First-principles data

Al₃InN₄ (space group R3m, no. 160)
functional: GW (G0W0 from r2SCAN)
theoretical largest gap near EF: 2.650 eV
theoretical HOMO-LUMO gap: 2.650 eV

ZnWO4 (space group P2/c), Sc substituting for Zn, 1 in 4
functional: r2SCAN+D3(BJ)
theoretical largest gap near EF: 3.305 eV
theoretical HOMO-LUMO gap: 0.097 eV

SnCu₄Au (space group F4̄3m, no. 216), V_Au (q = 0) defect, 24-site supercell, all Δμ = 0 relative to the elemental phases
functional: PBEsol
remark: doubtful
formation enthalpy: 0.90 eV

GaNb₂C MAX phase
functional: optPBE-vdW
density of states N(E) averaged over approximately EF ± 0.2 eV: 0.448 states/eV per atom

Ga₄In₄As₃Sb₅ (space group P1, no. 1), Sb_Ga (q = 0) defect (site 4 of 4), supercell of 32 atoms
functional: HISS
theoretical largest gap near EF: 0.744 eV
theoretical HOMO-LUMO gap: 0.744 eV

BaFeSi3 (space group I4mm), neutral Fe vacancy, 25-atom cell
functional: r2SCAN
density of states N(E) averaged over approximately EF ± 0.4 eV: 0.534 states/eV per atom

NiPtCoFe (space group R3m, no. 160)
functional: HSE06
remark: doubtful: it includes the strain energy of another functional's geometry
enthalpy of formation: -0.15 eV atom⁻¹

AlGaAu₂Ca (space group I4̄m2, no. 119)
functional: r2SCAN+SOC
density of states N(E) averaged over approximately EF ± 0.2 eV: 0.439 states/eV per atom

beta-cristobalite SiO₂ (space group I4̄2d, no. 122), Cr_Si defect, 1-in-16 replacement
functional: HSE06
substitution energy: 3.92 eV

Cu₄NiRu (space group P4/mmm, no. 123)
functional: PBEsol
length of lattice vector a: 2.522 Å
cell parameter along the c axis: 10.89 Å
D_calc: 9.924 g/cc
nearest-neighbor distance averaged over all atoms: 2.495 Å
average distance from Ru to its 12 nearest neighbors: 2.600 Å

ZnCu₅O₈ (space group I4̄m2, no. 119), Cd_Cu defect (4-fold site), 1-in-10 replacement
functional: LDA
remark: doubtful: the run may have ended in a false, metastable or unconverged electronic or spin state
density of states N(E) averaged over approximately EF ± 0.4 eV: 0.972 states/eV per atom
total magnetization of the cell: 0.021 Bohr magnetons
maximum site-projected spin moment: 0.002 Bohr magnetons

Ga₂Sc₄CN (space group P3̄m1, no. 164), Ga_Sc (q = 0) defect (next to 3 N), supercell of 32 atoms
functional: r2SCAN+SOC
density of states N(E) averaged over approximately EF ± 0.4 eV: 0.368 states/eV per atom

niggliite (SnPt), Co_Sn defect, 1-in-16 replacement
functional: r2SCAN
density of states N(E) averaged over approximately EF ± 0.4 eV: 0.392 states/eV per atom
degree of spin polarisation around EF: -11.03 %
total magnetization of the cell: 2.515 Bohr magnetons
maximum site-projected spin moment: 2.363 Bohr magnetons

RaSrBr4 (space group R-3m), Na substituting for Sr, 1 in 4
functional: PBEsol
theoretical largest gap near EF: 4.008 eV
theoretical HOMO-LUMO gap: 0.000 eV

Pt₃TeS₂Se₃ (space group P3m1, no. 156), V_S (q = 0) defect (site 1 of 2), supercell of 36 atoms
functional: HSE06+D3(BJ)
density of states N(E) averaged over approximately EF ± 0.4 eV: 0.206 states/eV per atom

Pt₂GeSn (space group Pmmn, no. 59), (1 0 0) face, 7.9 Å thick film
functional: MS-B86bl
remark: doubtful: it includes the strain energy of another functional's geometry
surface formation energy: 1.07 J m-2

ZnCdO₂ (space group Cmmm, no. 65), Al_Cd defect, 1-in-8 replacement
functional: r2SCAN
length of lattice vector a: 7.869 Å
lattice parameter b: 8.501 Å
cell parameter along the c axis: 3.383 Å
⟨dNN⟩ (dopant site, 4-fold coordination): 1.805 Å
relative change in volume per atom: -2.720 %

Ca4PtAu (space group P4/mmm), (101) surface, 8.1 Å film
functional: PET-OMat-S (machine-learned potential)
surface formation energy: 0.40 J m-2

Pt₃VSe₅Te₃ (space group P3m1, no. 156), S_Te defect (site 2 of 3), 1-in-9 replacement
functional: rVV10
substitution energy: -0.24 eV

Y4Au3Al (space group Pmm2)
functional: HISS
density of states N(E) averaged over approximately EF ± 0.4 eV: 0.596 states/eV per atom

Sc₄SbTe₃ (space group Cmmm, no. 65)
functional: HSE06
density of states N(E) averaged over approximately EF ± 0.4 eV: 0.536 states/eV per atom

TiNi2Cu (space group P4/mmm), Pt substituting for Ni, 12.5% Pt
functional: r2SCAN-L
density of states N(E) averaged over approximately EF ± 0.4 eV: 0.526 states/eV per atom

Ni₈Co₄Fe (space group C2/m, no. 12), (1 1 0) face, 9.5 Å thick film
functional: LDA
magnetic moment per atom: 1.13 μB/atom

Ga₅Co₆Ge (space group Cmmm, no. 65), (0 1 0) face, 6.0 Å thick film
functional: PBEsol+DMFT
maximum PM-phase persistent d-shell moment: 0.303 Bohr magnetons
maximum instantaneous local moment of a d shell: 1.425 Bohr magnetons
quasiparticle mass enhancement: 1.593